DFT results

DFT (PBEsol) gives the Zn_In defect (next to 4 In, 4 Mg and 4 Y) in Mg2YIn3 (C2/m, No. 12) (sublattice concentration 1/18) a substitution energy of 0.46 eV. r²SCAN+rVV10 predicts that the v_Co[0] defect (site 2 of 3) in La2Co3RuGe4 (P-4m2, No. 115) (30-atom supercell, referenced to the pure elements) (remark: doubtful: it includes the strain energy of another functional's geometry) has a defect formation energy of 0.77 eV. DFT (r2SCAN) predicts that a neutral Cu interstitial in Cs3CoCl5 (I4/mcm) (36-atom cell) has a largest shift of a host atom of 0.745 Å. DFT (r2SCAN) gives CaCuSn (P-62m) a density of states within about 0.2 eV of the Fermi level of 0.400 states/eV per atom. DFT (PBEsol) gives the Au_Ni defect (site 5 of 5) in Co2Pd7Ni5 (P3m1, No. 156) (dopant: Au, 20%) a density of states within about 0.4 eV of the Fermi level of 1.381 states/eV per atom, a spin polarisation near the Fermi level of -58.55 %, a net spin moment of the cell of 8.65 μB and a largest spin moment on one atom of 2.031 μB. DFT (PBEsol) predicts that Ge substituting for Al in BaZn3Al4 (P4/mmm) (1 in 16) (remark: doubtful) has a substitution energy of -0.04 eV. DFT (PBEsol) gives Na substituting for Li in K2Li2RhO4 (C2/m) (12.5% Na) a computed widest gap near the Fermi level of 0.924 eV and a computed gap between filled and empty levels of 0.000 eV. hybrid DFT (HSE06) predicts that VCo2Ga3 (P4/mmm, No. 123) has a density of states within about 0.4 eV of the Fermi level of 0.316 states/eV per atom. DFT (r2SCAN) predicts that the Cu_i[0] defect in MgZnCo4S8 (F-43m, No. 216) (28-atom supercell) has a largest shift of a host atom of 0.327 Å. SCAN+rVV10 predicts that a film, in (001) orientation, of TaNb2 (approximately 10 Å thick, with Hf on the outermost Nb sites) (remark: doubtful) has a density of states within about 0.2 eV of the Fermi level of 1.167 states/eV per atom. MS-PBEl gives the Pb_Si defect in Mn5Si3-type Zr5Si3 (dopant: Pb, 16.7%) a density of states within about 0.4 eV of the Fermi level of 0.528 states/eV per atom. optB86b-vdW predicts that Be2Hf(11-20) surface (P6/mmm, No. 191) (film 11.3 angstroms in thickness) has a work function of 4.42 eV. DFT (PBEsol) gives the Sr_La defect (15-fold site) in La3Cu (Pnma, No. 62) (sublattice concentration 1/24) a substitution energy of 0.35 eV. DFT (r2SCAN) predicts that a neutral O vacancy (site 4 of 4) in Zr2TiGeO8 (P1) (36-atom cell, from the pure elements) has a defect formation energy of 6.26 eV. PBEsol+SOC gives Mn2Cu2N (P4/mmm, No. 123) a density of states within about 0.4 eV of the Fermi level of 0.643 states/eV per atom, a largest spin moment on one atom of 3.740 μB and a largest orbital moment on one atom, in size of 0.015 μB. r²SCAN+SOC gives the v_Hf[0] defect (3-fold site) in Hf4ZnN2 (P21/m, No. 11) (28-atom supercell, referenced to the pure elements) (remark: doubtful: it includes the strain energy of another functional's geometry) a defect formation energy of 2.82 eV.